AlIn3Ga6P10 (P1)
functional: optB88-vdW
remark: doubtful: it includes the strain energy of another functional's geometry
In2Ga3P5–Al2Ga3P5 mixing energy (Imm2 endmembers as reference): 0.806 meV atom⁻¹